1. TMS-capped α-cristobalite SiO2(101) (2.4 OTMS/nm², 2.4 OH/nm²), etch step (*O)Si(CH3)3 + HF(g) + H2O(g) → *OH + H2O(g) + SiF(CH3)3(g) (HF breaking the last Si-O back bond, with H2O as the proton's relay), 1.63 nm² surface cell: RPBE//r2SCAN+rVV10 (remark: r2SCAN+rVV10 missed its lab check on barriers) activation energy from the adsorbed state 1.76 eV, TS energy relative to separated reactants 1.27 eV, energy barrier of the back reaction from the adsorbed products 2.78 eV
2. GaN(10-10), clean except for one Sc in the nearest like top site not bonded to the site, reaction H* + H* → H2(g) (recombinative desorption) at two bonded surface atoms (Ga-H and N-H), 1.32 nm² surface cell: RPBE//r2SCAN+rVV10 (remark: r2SCAN+rVV10 missed its lab check on barriers) forward activation energy 2.38 eV, reverse barrier height with respect to the products in their adsorbed state 0.89 eV
3. bare Re(0001) surface, etch step CHF3(g) → CHF2 (on 3 Re) + F (on 1 Re) (CHF3 breaking its C-F bond), 1.05 nm² surface cell: r2SCAN+rVV10 (remark: not checked against measurements; a lower path may exist) activation energy from the adsorbed state 1.48 eV, TS energy relative to separated reactants 1.21 eV, reverse reaction barrier 1.93 eV, overall activation energy, taken as the largest climb from any state to a later one 1.48 eV
4. hydroxylated monoclinic ZrO2(-111) surface with a bridging OH density of 4.5 nm⁻², reaction O-Zr(C5H5)(NMe2)2* → O-ZrH(C5H5)(NMe2)* + MeN=CH2 (β-hydride elimination; following O-H* + ZrCp(NMe2)3 → O-Zr(C5H5)(NMe2)2* + HNMe2; the grafted Zr is bonded to two O of the surface), 1.33 nm² surface cell: HSE06-D3(BJ)//r2SCAN+rVV10 (remark: not checked against measurements; a lower path may exist; the saddle may be that of another motion) forward activation energy 2.33 eV, reverse barrier height with respect to the products in their adsorbed state 1.43 eV
5. clean InAs(001) with the β2(2×4) reconstruction, reaction SiH4(g) → SiH3* + H* (dissociative adsorption; SiH3 goes to the As atom and H to the In atom) at a threefold atom at the trench's edge and the dimer atom that it bears (bare In and bare As), 2.96 nm² surface cell: rev-vdW-DF2//r2SCAN+rVV10 (remark: r2SCAN+rVV10 missed its lab check on barriers) activation energy from the adsorbed state 1.26 eV, transition state energy with respect to the isolated reactants 0.97 eV, Ea,rev 1.21 eV, overall reaction barrier, maximum energy rise from any state to a subsequent state 1.26 eV
6. bare a-InGaZnO4, etch step COF2(g) → COF (on 1 Ga and 1 O) + F (on 2 Zn), with the surface's O-Ga and In-O formed (COF2 breaking its C-F bond), 1.16 nm² surface cell: r2SCAN+rVV10 (remark: not checked against measurements; a higher saddle may lie on the way; one patch of a glass that a learned potential made; the path starts from an adduct; the saddle covers only a later part of the step) activation energy from the adsorbed state 0.28 eV, barrier height relative to the separated reactants -1.20 eV, effective barrier (largest energy rise from an earlier to a later state along the pathway) 0.28 eV
7. (0001) surface of β-Si3N4 covered by 6.0 NH2 and 6.0 NH per nm², reaction N-SiH2(NEt2)* + NH2 → N-SiH2(NH2)* + NEt2 (ligand's substitution by a radical; following N-H* + SiH2(NEt2)2 → N-SiH2(NEt2)* + HNEt2; the grafted Si is bonded to one NH of the surface), 1.50 nm² surface cell: rev-vdW-DF2//r2SCAN+rVV10 (remark: not checked against measurements) Ea (relative to the path's starting point) 0.15 eV, transition state energy with respect to the isolated reactants -0.17 eV, reverse barrier height with respect to the products in their adsorbed state 0.67 eV, overall reaction barrier, maximum energy rise from any state to a subsequent state, including product desorption 0.23 eV
8. adsorbate-free Si(001)-(2 × 1), reaction SiHCl3(g) → SiCl3* + H* (dissociative adsorption) at facing atoms of two dimer rows (bare Si and bare Si), 2.36 nm² supercell: r2SCAN+rVV10 (remark: this method missed its lab check on barriers; a bare dimer is flat rather than buckled in some state; a spin crossing wasn't calculated) activation energy from the adsorbed state 0.82 eV, ETS relative to the separated reactants 0.39 eV, Ea,rev 2.63 eV, effective barrier (largest climb from any state to a later one along the reaction path) 0.82 eV
9. monoclinic HfO2(-111) hydroxylated to 2.3 terminal OH/nm² and 2.3 bridging OH/nm², reaction O-H* + SiH4 → O-SiH3* + H2 (first ligand exchange), 1.31 nm² supercell: RPBE//r2SCAN+rVV10 (remark: r2SCAN+rVV10 missed its lab check on barriers; the saddle may be that of another motion) Ea (largest rise from a local minimum to a saddle point) 0.50 eV, ETS relative to the separated reactants 1.16 eV, reverse barrier, largest rise from a minimum to a saddle 1.48 eV, effective barrier with desorption included (largest climb from any state to a later one along the reaction path) 1.16 eV
10. otherwise Cl-covered Si(001)-2×1, reaction F* + H* → HF(g) (recombinative desorption) at the two atoms of one dimer (Ge-F and Ge-H), 2.36 nm² cell: HSE06-D3(BJ)//r2SCAN+rVV10 with a ωB97M-V cluster correction (remark: r2SCAN+rVV10 missed its lab check on barriers) activation energy Ea 1.96 eV, back-reaction barrier from the surface-bound products 0.57 eV
11. clean AlN(10-10), reaction Ga(CH3)3(g) → Ga(CH3)2* + CH3* (dissociative adsorption; Ga(CH3)2 goes to the N atom and CH3 to the Al atom) at two top atoms that face each other across a trough (bare Al and bare N), 1.23 nm² cell: HSE06-D3(BJ)//r2SCAN+rVV10 (remark: r2SCAN+rVV10 missed its lab check on barriers; a higher saddle may lie on the way; the saddle covers only a later part of the step; the saddle may be that of another motion) Ea (relative to the path's starting point) 0.06 eV, transition state energy with respect to the isolated reactants -2.23 eV
12. bare c(4×4)β-reconstructed GaAs(001) surface, reaction As(CH3)3(g) → As(CH3)2* + CH3* (dissociative adsorption) at the two atoms of one dimer (bare As and bare As), site: central dimer of a block, cell area: 1.28 nm²: rev-vdW-DF2//r2SCAN+rVV10 (remark: r2SCAN+rVV10 missed its lab check on barriers; the saddle covers only part of the step; the saddle may be that of another motion) activation energy from the adsorbed state 2.72 eV, transition state energy with respect to the isolated reactants 2.22 eV
13. (111)-oriented germanium in which every top surface atom carries one H atom, etch step (*Ge)GeH(OH)2 + HCl(g) → *GeH + GeHCl(OH)2(g) (HCl breaking the last Ge-Ge back bond), 1.25 nm² surface cell: RPBE//r2SCAN+rVV10 (remark: r2SCAN+rVV10 missed its lab check on barriers) activation energy from the adsorbed state 1.62 eV, barrier height relative to the separated reactants 1.54 eV, energy barrier for the back reaction from the adsorbed product complex 1.83 eV
14. fluorinated In2O3(111) surface of the bixbyite phase at a F coverage of 3.4 nm⁻², ligand transfer F* + SiHCl(CH3)2 → Cl* + SiHF(CH3)2, which hands Cl to a top In atom (originally bonded to 3 O and 3 F), 1.78 nm² surface cell: ωB97M-V//r2SCAN+rVV10 (remark: r2SCAN+rVV10 missed its lab check on barriers; the reagent may bind far more strongly at the surface's O) activation energy from the adsorbed state 0.80 eV, overall activation energy with desorption included, taken as the largest climb from any state to a later one 0.80 eV
15. adsorbate-free Cu2O(111), etch step F2(g) → F (on 1 Cu) + F (on 3 Cu), with the surface's Cu-Cu and Cu-Cu formed, and Cu-Cu and Cu-Cu parted (F2 breaking its F-F bond), 1.24 nm² surface cell: r2SCAN+rVV10 (remark: not checked against measurements; a spin crossing wasn't calculated; no saddle was found; the surface is metastable, as it has a lower form) ΔE‡ relative to the initial state of the path 0.00 eV
16. bare Co(0001) surface, etch step CF4(g) → CF3 (near the surface, with no covalent bond to it) + F (on 3 Co) (CF4 breaking its C-F bond), 0.84 nm² surface cell: RPBE//r2SCAN+rVV10 (remark: not checked against measurements) activation energy from the adsorbed state 1.66 eV, TS energy relative to separated reactants 1.82 eV, reverse reaction barrier 0.30 eV, overall activation energy, taken as the largest climb from any state to a later one 1.82 eV
17. clean (110) surface of RuO2, reaction ZnEt2 → ZnEt* + Et* (dissociative adsorption), 1.18 nm² surface cell: rev-vdW-DF2//r2SCAN+rVV10 (remark: r2SCAN+rVV10 missed its lab check on barriers; a lower path may exist; its electronic state is in doubt; r2SCAN+rVV10's magnetism here may be an artefact) activation energy from the adsorbed state 0.21 eV, transition state energy with respect to the isolated reactants -1.15 eV, Ea,rev 0.98 eV, overall reaction barrier, maximum energy rise from any state to a subsequent state 0.21 eV
18. LiF surface with (100) orientation, ligand transfer F* + Htfac → tfac* + HF (tfac = trifluoroacetylacetonate), which hands tfac to a top Li atom (originally bonded to 5 F), 1.18 nm² surface cell: rev-vdW-DF2//r2SCAN+rVV10 (remark: r2SCAN+rVV10 missed its lab check on barriers; a higher saddle may lie on the way; a lower path may exist; the barrier may be largely the molecule's release from another site; the saddle may be that of another motion) activation energy from the adsorbed state 1.85 eV, TS energy relative to separated reactants 1.34 eV, energy barrier of the back reaction from the adsorbed products 0.17 eV
19. GaN (10-10) surface, otherwise clean, reaction C2H5* + H* → C2H6(g) (recombinative desorption) at two top atoms that face each other across a trough (Ga-C2H5 and N-H), 1.32 nm² surface cell: rev-vdW-DF2//r2SCAN+rVV10 (remark: r2SCAN+rVV10 missed its lab check on barriers) Ea (relative to the path's starting point) 1.40 eV, reverse barrier height with respect to the products in their adsorbed state 0.71 eV
20. OH-terminated β-Ga2O3(010) with 5.8 terminal OH/nm² plus 5.8 bridging OH/nm², reaction O-H* + GaMe2(OiPr) → O-GaMe(OiPr)* + CH4 (first ligand exchange), 1.37 nm² surface cell: HSE06-D3(BJ)//r2SCAN+rVV10 (remark: r2SCAN+rVV10 missed its lab check on barriers; a higher saddle may lie on the way; other bonds change too) activation energy from the adsorbed state 1.44 eV, transition state energy with respect to the isolated reactants -0.50 eV, reverse barrier height with respect to the products in their adsorbed state 2.04 eV, overall reaction barrier, maximum energy rise from any state to a subsequent state, including product desorption 1.44 eV
21. amorphous HfAl2O5 network, reaction Hf-O + H2 → Hf-H + H-O of one molecule with one Hf-O bond, one reaction site selected for a low transition state, bond length 2.09 Å, 6 O on the attacked Hf, 2 Al and 1 Hf on the leaving O, angles to that bond at O of 99° and 111°: r2SCAN on r2SCAN+rVV10 geometries (remark: barely checked against measurements; a learned potential made the glass; other bonds change too; probably about 0.2 eV too low, to judge by coupled cluster on molecules; the search is unsure in glasses with a metal; includes the molecule's move from another atom, where it may react more easily; the attacked bond doesn't fully break) activation barrier ΔE‡ referenced to the molecule's most stable precursor state at the bond 0.54 eV
22. fluorinated wurtzite ZnO (10-10) surface with an F coverage of 11.9 nm⁻², ligand transfer F* + MoO2Cl2 → Cl* + MoO2FCl, which hands Cl to a top Zn atom (originally bonded to 4 F and 1 O), 1.34 nm² surface cell: r2SCAN+rVV10 (remark: this method missed its lab check on barriers; a lower path may exist; other bonds change too; the surface is metastable, as it has a lower form) activation energy from the adsorbed state 0.41 eV, TS energy relative to separated reactants -0.55 eV, energy barrier of the back reaction from the adsorbed products 0.01 eV
23. hydroxylated α-phase Al2O3(0001) at 15.3 bridging OH per nm², reaction O-AlMeCl* + N2O → O-AlCl(OMe)* + N2 (oxidant's insertion; following O-H* + AlMe2Cl → O-AlMeCl* + CH4; the grafted Al is bonded to one O and two OH of the surface), 1.37 nm² supercell: HSE06-D3(BJ)//r2SCAN+rVV10 (remark: not checked against measurements) activation energy from the adsorbed state 2.00 eV, ETS relative to the separated reactants 1.64 eV, back-reaction barrier from the surface-bound products 5.38 eV, effective barrier with desorption included (largest climb from any state to a later one along the reaction path) 2.00 eV
24. organosilicate glass (SiCOH) with 25% of its bridges as Si-CH2-Si (Si32C16O48H32 model), reaction Si-C + CH3OH → Si-OCH3 + H-C of one molecule with one Si-C bond, at the bond with the lowest-energy activated complex found: r2SCAN on r2SCAN+rVV10 geometries (remark: barely checked against measurements; the glass is a bond-switching model; probably about 0.2 eV too low, to judge by coupled cluster on molecules) activation barrier ΔE‡ referenced to the molecule's most stable precursor state at the bond 1.76 eV